When TlGaF₆ (space group R3̄) (keeping the InGaF₆ lattice) is calculated with r²SCAN (remark: doubtful), the harmonic mean of the directional hole effective masses is 2.691 m_0. We ran r²SCAN on Y₄CuAg₂In (space group R3̄m) and found that its calculated electronic band gap is 0.00 eV. When Pb3MgSe4 (space group R-3m) (-0.75% uniaxial strain along [1-100]) is calculated with GFN1-xTB (tight binding), the strain energy per atom is 0.257 meV per atom and the σ_uniaxial (tensile > 0) is -0.460 GPa. We ran WC on L12 TiPt₃ (-2% [110] uniaxial strain) (remark: doubtful) and found that its mean density of states in a window of roughly ±0.2 eV centred on E_F is 0.477 states/eV per atom and its mean Fermi velocity ⟨v_F⟩ is 2.422 10⁵ m/s. We ran HSE06 on NaGaCr2O8 (space group C2/m) (+3.6% biaxial strain in the (100) plane) and found that its unit cell dimension a is 8.396 angstrom, its b-axis lattice constant is 5.643 angstrom, its lattice parameter c is 7.203 angstrom, its D_calc is 3.160 g cm⁻³, its mean nearest-neighbor separation is 1.717 angstrom and its d_min(Ga–first shell) is 1.947 angstrom. When Hf₄N₃ (space group C2/m) is calculated with PBEsol (remark: doubtful: two programs disagree under PBEsol), the E_f is -1.66 eV/atom. We ran r²SCAN on Sc₃As₂Se (space group P3̄m1) (+1.5% [112̄0] uniaxial strain) and found that its calculated electronic band gap is 0.00 eV. When K₃Ba₆Bi₂SbO₃ (space group C2/m) is calculated with r²SCAN, the calculated electronic band gap is 0.57 eV. When SrCu₂GeO₄ (space group P3₂21) is calculated with r²SCAN, the calculated electronic band gap is 0.78 eV. We ran HSE06@PBE on W2S3Se (space group Cm) (+2.4% biaxial strain in the (100) plane, other dimensions held) and found that its calculated direct band gap is 1.910 eV. We ran r²SCAN+rVV10 on SnReS₄ (space group C2/m) and found that its volume per atom is 21.3 Å3/atom. We ran r²SCAN on ReAu₃Cu (space group C2/c) (-1% (100) biaxial strain) and found that its net spin moment is 0.44 μB/atom. When Li₂HgGeS₃Se (space group Cm) is calculated with r²SCAN, the volume per atom is 22.2 Å3/atom. We ran rMGGAC on RbBrCl2 (space group R-3m) (remark: doubtful) and found that its harmonic mean of the directional hole effective masses is 2.596 m_0. In experiments on unstrained AgGaS2 (chalcopyrite, I-42d), the band gap is 2.69 eV (300 K, direct). When AGS (space group R3̄m) (under +2.25% shear between [112̄0] and [11̄00]) is calculated with PBEsol+D3, the calculated direct band gap is 1.183 eV. When SnSSe (space group Pmc2₁) is calculated with r²SCAN+D3(BJ), the E_f is -0.50 eV/atom.